First-principles data

Formula, Case, Functional, Remark, Log10 of the zero-point-corrected reverse rate per second (at 125 °C), Log10 of the zero-point-corrected reverse rate per second (at 400 °C)
"threefold-coordinated Ge with a dangling bond, bonded to two Ge and one Si, near the interface of SiO₂ on strain-relaxed Si₀.₂₅Ge₀.₇₅(001)", "0.5 Å into the Si0.25Ge0.75 from interface 2, total charge 0, reaction: Ge• + NH3 → Ge-NH2 + H", r2SCAN+rVV10 + transition-state theory with a kT/h prefactor, "one path at one site in one model; the bonds that change differ from those named; the released atom ends up bonded, not free; not checked against measurements", 8.9, 10.8
Si dangling bond backed by two O and one Ge near the interface of SiO₂ on the (001) face of Ge, "1.1 Å into the amorphous SiO2 from interface 2, total charge 0, reaction: Si• + HCl → Si-Cl + H", LC-ωPBE + transition-state theory with a kT/h prefactor, one path at one site in one model; the products have a lower arrangement; not checked against measurements, 8.6, 10.6
a Ge dangling bond (backed by two Si and one Ge) near the interface of SiO2 on relaxed Si0.5Ge0.5(001), "1.4 Å into the Si0.5Ge0.5 from interface 1, total charge +1, reaction: Ge-H → bare Ge + H in a nearby bond", HSE06 + transition-state theory with a kT/h prefactor, one path at one site in one model; this method missed its lab check, 7.3, 9.8
Si dangling bond back-bonded to three C atoms near the interface of SiO₂ on the polar (0001) and (000-1) faces of 4H-SiC, "0.8 Å into the 4H-SiC from interface 1, the Si face, (0001), of 4H-SiC against SiO2, total charge 0, reaction: Si-H + H′2 → Si-H′ + HH′", HSE06 + transition-state theory with a kT/h prefactor, one path at one site in one model; an end point may not be fully relaxed; the products have a lower arrangement; this method missed its lab check, -20.7, -6.8
Si dangling bond (three O back bonds) near the SiO₂/Si(001) interface (model 2), "2.6 Å into the amorphous SiO2 from interface 1, total charge 0, reaction: Si• + H2O → Si-OH + H", HISS + transition-state theory with a kT/h prefactor, one path at one site in one model; the bonds that change differ from those named; the products have a lower arrangement; not checked against measurements, -2.7, 3.9
Si dangling bond (Si_2O≡Si•) near the interface of the HfO₂/SiO₂ stack with Si(001) (model 2), "0.5 Å into the Si from interface 1, the upper (001) face of Si against SiO2, total charge 0, reaction: Si• + NH3 → Si-NH2 + H", LC-ωPBE + transition-state theory with a kT/h prefactor, "one path at one site in one model; the bonds that change differ from those named; the released atom ends up bonded, not free; not checked against measurements", -8.0, 0.7
an In dangling bond (backed by two As and two O) near the interface of Al2O3 on In-terminated InAs(001), "1.0 Å into the InAs from interface 1, the upper cation-terminated (001) face of InAs against Al2O3, total charge 0, reaction: In• + HF → In-F + H", HISS + transition-state theory with a kT/h prefactor, "one path at one site in one model; the released atom ends up bonded, not free; an end point may not be fully relaxed; may include a change elsewhere in the stack; a carrier stays in the bands, so the reacting atoms have another charge; not checked against measurements", 8.6, 10.6